{"formula": "Li3SbO4", "sg": "I-43m", "xc": "DFT-HSE06", "calculated direct band gap [eV]": 4.55}
{"formula": "ordered Mg0.25Zn0.75O", "sg": "R3m", "xc": "an optimally tuned hybrid (PBE-based, with a spin-orbit correction)", "calculated difference between the minimum direct gap and the fundamental gap with the optimally tuned hybrid functional [eV]": 0.00}
{"formula": "ScCo2Ge", "sg": "Fm-3m", "case": "(110) surface", "xc": "DFT-r2SCAN", "surface energy [J/m^2]": 1.67}
{"formula": "Tl2WO6", "sg": "P2/c", "xc": "r²SCAN+rVV10", "K0 [GPa]": 105}
{"formula": "BiSe2", "sg": "P-3m1", "xc": "r²SCAN+rVV10", "formation energy per atom [eV per atom]": -0.18}
{"formula": "YOsIr", "sg": "R-3m", "case": "(0001) surface", "xc": "DFT-r2SCAN", "surface energy [J/m^2]": 2.11}
{"formula": "CeN", "sg": "Fm-3m", "case": "no spin", "xc": "DFT-r2SCAN", "density ρ [g/cm^3]": 8.01, "atomization energy per atom [eV per atom]": 6.06, "total density of states (TDOS) at EF [per eV per atom]": 1.167, "experiment": "CeN (Fm-3m): density 7.89 g/cm³, cohesive energy 293 kcal/mol (six-coordinate structure)"}
{"formula": "Li7Hf14N18", "sg": "C2/m", "xc": "DFT-r2SCAN", "calculated energy gap [eV]": 0.00}
{"formula": "RaRh2P4", "sg": "I4/mmm", "case": "(211) surface", "xc": "DFT-r2SCAN", "surface energy [J/m^2]": 0.65}
{"formula": "MnF2", "sg": "Pbca", "case": "ion: F, by: vacancy, directions: 1", "xc": "a search for hops corrected in HSE06 (with a learned potential, which alone relaxed some or all structures)", "F vacancy migration barrier along the lowest-energy path (HSE06) [eV]": 0.09}
{"formula": "CoSb2", "sg": "P21212", "xc": "DFT-r2SCAN", "formation energy per atom [eV per atom]": -0.08, "experiment": "CoSb2 (P21/c): formation enthalpy -54 kJ/mol (298 K)"}
{"formula": "SrCdZn3Se5", "sg": "P213", "case": "face: (2 1 1)", "xc": "a learned potential, on slabs that it relaxed and DFT didn't", "mean surface energy γ of the equilibrium morphology (slabs relaxed by ML force field, not by DFT) [J/m^2]": 0.53, "Wulff area fraction of the main facet family from slabs relaxed with a machine-learning potential but not with DFT [%]": 72, "flatness of the equilibrium crystal shape from slabs relaxed with a machine-learning potential rather than DFT": 1, "equilibrium morphology elongation (slabs optimised with an ML potential, not with DFT)": 1, "ECS sphericity from MLFF-relaxed slabs without DFT relaxation": 0.94, "proportion of the equilibrium habit covered by {211} faces, based on MLP-relaxed slabs without DFT re-relaxation [%]": 3}